Simulation summary

[LDA] trigonal YInSe₃ [P3m1]: formation energy = -1.2 eV/atom
[LDA+U] orthorhombic SrCu₃S₂O₂ [Amm2] (remark: doubtful: it includes the strain energy of another functional's geometry): E_mix (ref. SrCu₃O₄ and SrCu₃S₄, both Cmmm) = 158.0 meV atom⁻¹
[PET-OMAD-S (machine-learned potential)] La2SbAs [R-3m]: elastic tensor component C44 = 50.13 GPa, Hill-averaged Poisson ratio = 0.322, vL (polycrystal) = 3.965 km s⁻¹, aggregate shear-wave velocity VS = 2.032 km s⁻¹, elastic Debye temperature θD = 214.7 K
[PBEsol] A15 V₃Ir [Pm3̄n], +3% uniaxial strain along [001], other dimensions held: mean density of states in a window of roughly ±0.2 eV centred on EF = 0.683 states/eV per atom, energy difference ΔE with respect to the unstrained lattice = 16.78 meV atom⁻¹, uniaxial stress (tension positive) = 13.00 GPa